| Formula | Symmetry | System | Theory | Remark | Highest Γ-point phonon frequency [cm^-1] |
|---|---|---|---|---|---|
| V6PtSi | No. 200 | -0.75% (001) biaxial strain | DFT-PBE | without LO-TO splitting | 328 |
| PtLiSi | No. 216 | - | DFT-r2SCAN | without LO-TO splitting | 432 |
| SD-Li2PNO2 | - | +3% (010) biaxial strain | DFT-r2SCAN | without LO-TO splitting | 1080 |
| In2AlAsSb2 | No. 44 | -4.5% (001) biaxial strain, out-of-plane dimension fixed | SevenNet-0 (machine-learned potential) | without LO-TO splitting | 320 |